Calculated properties

According to rMS-RPBEl, the Ag1 Ca1 Pd1 Si2(100) surface (I-4m2, tetragonal) (6.3 Å film) (remark: doubtful) has a DOS within ~0.2 eV of EF of 0.604 states/eV per atom.
At the GGA-PBEsol level, the Hf1 N2 Ti1 Zr2(010) surface (Amm2, orthorhombic) (11.4 Å film) shows a DOS within ~0.2 eV of EF of 0.819 states/eV per atom.
At the r²SCAN level, the Au1 Ba8 In2(110) surface (C2/m, monoclinic) (11.2 Å film) shows a DOS within ~0.2 eV of EF of 1.095 states/eV per atom.
At the rev-vdW-DF2 level, a 2D slab of Mn1 S2 (R-3m, rhombohedral) (1 layer) shows a DOS within ~0.2 eV of EF of 0.403 states/eV per atom, a spin polarization near the Fermi level of -29.77 % and a largest local magnetic moment (spin contribution) of 2.708 μB.
According to v2-sregTM, the (010) surface of Ti2NbB4 (Immm) (8.1 Å film) has a DOS within ~0.2 eV of EF of 0.525 states/eV per atom.
According to HSE06, Cu2 Pt3 (P-3m1, trigonal) has a DOS within ~0.2 eV of EF of 0.480 states/eV per atom.
At the r²SCAN level, a (110) film of Zr2PdAl (about 11 Å thick, with Ga for the outermost Al) shows a DOS within ~0.2 eV of EF of 0.730 states/eV per atom.
According to r²SCAN, the Rh2 Ta3 V3(10-10) surface (R32, rhombohedral) (10.0 Å film) has a DOS within ~0.2 eV of EF of 1.067 states/eV per atom.
At the r²SCAN level, the Bi4 Sb1 Y5(100) surface (Immm, orthorhombic) (8.8 Å film) shows a DOS within ~0.2 eV of EF of 0.131 states/eV per atom.
According to r²SCAN, the La2 Pd1 Pt3 Sn2(11-20) surface (P3m1, trigonal) (6.9 Å film) has a DOS within ~0.2 eV of EF of 0.579 states/eV per atom.
At the vdW-DF3-opt2 level, the Al5 Mo1 Ru6(001) surface (Immm, orthorhombic) (6.3 Å film) shows a DOS within ~0.2 eV of EF of 0.784 states/eV per atom.
According to HSE06, Al4 Cu1 Ni2 (R3m, rhombohedral) has a DOS within ~0.2 eV of EF of 0.302 states/eV per atom.